Simulation summary

With DFT (LDA), we obtain for BaPdO3 [P63/mmc] a calculated band gap of 1.35 eV.

Calculations on IrNb4Ti5 [P4/mmm, tetragonal] (on the lattice of Ti5Mo4Ir) with DFT (LDA) yield a calculated band gap of 0.00 eV.